{"formula": "3R-ScAgO2", "xc": "DFT-r2SCAN", "density [g/cm³]": 5.57, "energy above competing phases [meV/atom]": -32, "cohesive energy [eV/atom]": 5.64}
{"formula": "alpha-Zn2V2O7", "sg": "C2/c", "case": "Sn on V's site", "xc": "the study of a defect (r²SCAN, against HSE06's band edges, with one trapped carrier's self-interaction removed)", "defect's formation energy in mid-gap, under the growth that favours it [eV]": 2.19}
{"formula": "Magnéli phase Ti8O15", "xc": "DFT-r2SCAN", "density [g/cm³]": 4.28, "energy above competing phases [meV/atom]": 3, "cohesive energy [eV/atom]": 6.78, "states at Fermi level [per eV per atom]": 0.23}
{"formula": "AlMg8", "sg": "C2/m", "case": "(001) slab", "xc": "r²SCAN+rVV10", "surface energy [J/m²]": 0.68}
{"formula": "ordered Rb0.5Na0.5OH", "sg": "I4/mcm", "xc": "r²SCAN+rVV10", "net magnetic moment [μB per atom]": 0.00}
{"formula": "IrSe2 (iridium diselenide)", "sg": "Pnma", "xc": "DFT-r2SCAN", "formation energy [eV per atom]": -0.42}
{"formula": "Ra16Ga16O41", "sg": "P1", "case": "non-spin-polarized", "xc": "DFT-r2SCAN", "density [g/cm³]": 7.28, "cohesive energy [eV/atom]": 4.94}
{"formula": "MoTa15Zn8N32", "sg": "P1", "xc": "DFT-r2SCAN", "net magnetic moment [μB per atom]": 0.00}
{"formula": "chalcopyrite CaGeN2", "xc": "DFT-r2SCAN", "electronic permittivity by r2SCAN": 5.19}
{"formula": "In2K3Te4", "sg": "Pnnm", "xc": "DFT-r2SCAN", "net magnetic moment [μB per atom]": 0.00}
{"formula": "PrAsO3", "sg": "P21/m", "xc": "DFT-r2SCAN", "shear modulus [GPa]": 49, "Young's modulus [GPa]": 129}
{"formula": "ZnMg2Se2S", "sg": "P2_1", "xc": "r²SCAN+rVV10", "volume [Å³ per atom]": 23.6}
{"formula": "Nb2Ta3Ti", "sg": "Cmmm", "case": "(131) slab", "xc": "DFT-PBEsol", "work function [eV]": 4.71}
{"formula": "Nb3Si", "sg": "I-4", "case": "(150) slab", "xc": "DFT-r2SCAN", "work function [eV]": 3.89}
{"formula": "AgZr2", "sg": "I4/mmm", "case": "(001) slab", "xc": "r²SCAN+rVV10", "work function [eV]": 4.16}
{"formula": "GaTa18Ge11", "sg": "C2", "case": "non-spin-polarized", "xc": "DFT-r2SCAN", "volume [Å³ per atom]": 16.5}
{"formula": "ordered ZnTe0.875S0.125", "sg": "F-43m", "xc": "a search for surface states (r²SCAN+rVV10)", "calculated reach of empty surface states into the gap [eV]": 0.00, "calculated reach of filled surface states into the gap [eV]": 0.00, "calculated part of the gap that surface states fill [eV]": 0.00}
{"formula": "spinel zinc orthostannate", "xc": "DFT-r2SCAN", "shear modulus [GPa]": 54, "Young's modulus [GPa]": 146}
{"formula": "Pb3NiLu5", "sg": "P6_3/mcm", "xc": "r²SCAN+rVV10", "bulk modulus [GPa]": 71}
{"formula": "GaBiO3", "sg": "Pnma", "xc": "r²SCAN+U+rVV10", "shear modulus [GPa]": 81, "Young's modulus [GPa]": 213}
{"formula": "Sn3Cd3Sm2", "sg": "Pmmm", "case": "(112) slab", "xc": "RPBE", "remark": "relaxed again to a volume 8% larger than its try's", "adsorption energy of H by RPBE [eV]": -0.14, "adsorption energy of OH by RPBE [eV]": -1.00, "adsorption energy of H less that of OH by RPBE [eV]": 0.87}
{"formula": "RbSb2Se4", "sg": "P-1", "xc": "DD-RSH-CAM with spin-orbit coupling", "calculated excess of the least direct gap over the band gap by DD-RSH-CAM [eV]": 0.44}
{"formula": "Pb24O23Te", "sg": "Amm2", "case": "(102) slab", "xc": "r²SCAN+rVV10", "surface energy [J/m²]": 0.29}
{"formula": "ordered In0.25Al0.75P", "sg": "P-43m", "case": "sodium replacing aluminum", "xc": "r²SCAN, against HSE06's band edges", "defect's donor level, below the conduction-band bottom [eV]": 2.14, "defect's deepest level, from the nearer band edge [eV]": 1.18}